Within r2SCAN-D4//ωB97X-D3(BJ), gaseous ZnMe(OPh) (name: methyl(phenoxo)zinc) (remark: not checked against measurements) is found to have a first vertical ionization energy of 7.72 eV, an AIE of 7.49 eV, an electron affinity E(optimized neutral) − E(optimized anion) of 0.37 eV and a VDE (anion) of 1.62 eV.

Within CCSD(T)//ωB97X-D3(BJ), gaseous AlCl(OMe) (name: chloro(methoxo)aluminium) (remark: not checked against measurements) is found to have a first vertical ionization energy of 8.58 eV, an AIE of 7.31 eV, an EA_v of 1.50 eV, an electron affinity E(optimized neutral) − E(optimized anion) of 1.97 eV and a VDE (anion) of 2.47 eV.

gaseous RuF(NH2) (name: amidofluororuthenium) was studied in CCSD(T)//ωB97X-D3(BJ) (remark: not checked against measurements), where its first vertical ionization energy equals 8.89 eV, its AIE equals 8.68 eV, its EA_v equals 1.57 eV, its electron affinity E(optimized neutral) − E(optimized anion) equals 1.65 eV and its VDE (anion) equals 1.76 eV.

gaseous VH4 (name: vanadium tetrahydride) was studied in ωB97M-V//ωB97X-D3(BJ) (remark: not checked against measurements), where its first vertical ionization energy equals 9.45 eV, its AIE (cation rearranges) equals 6.44 eV, its EA_v equals 2.24 eV, its electron affinity E(optimized neutral) − E(optimized anion) equals 2.55 eV and its VDE (anion) equals 2.83 eV.

Within PBE0-D3(BJ)//ωB97X-D3(BJ), gaseous Hf(NH2)3(NMe2) (name: triamido(dimethylamido)hafnium) (remark: not checked against measurements) is found to have a first vertical ionization energy of 7.79 eV and an AIE of 7.02 eV.

Within CCSD(T)//ωB97X-D3(BJ), gaseous SnH2Me (name: dihydrido(methyl)tin) (remark: not checked against measurements) is found to have a first vertical ionization energy of 7.91 eV, an AIE of 7.13 eV, an EA_v of 1.13 eV, an electron affinity E(optimized neutral) − E(optimized anion) of 1.74 eV and a VDE (anion) of 2.17 eV.

Within ωB97M-V//ωB97X-D3(BJ), gaseous Sn(OAc) (name: (acetato)tin) (remark: not checked against measurements) is found to have a first vertical ionization energy of 6.69 eV, an AIE of 6.55 eV, an EA_v of 0.40 eV, an electron affinity (adiabatic, anion rearranged) of 0.76 eV and a VDE of the anion after isomerisation of 1.37 eV.

Within PBE0-D3(BJ)//ωB97X-D3(BJ), gaseous In(NH2)3 (name: triamidoindium) (remark: not checked against measurements) is found to have a first vertical ionization energy of 8.65 eV, an AIE of 8.26 eV, an electron affinity E(optimized neutral) − E(optimized anion) of 0.52 eV and a VDE (anion) of 1.30 eV.